* ordered BaS0.25Se0.75 (P4/mmm, #123): PBEsol static refractive index n(0) averaged over directions 2.317